DFT results

zinc-blende GaSb in F-43m
functional: DFT-PBEsol
d_Sb–Ga (4 nearest Ga): 2.65 Å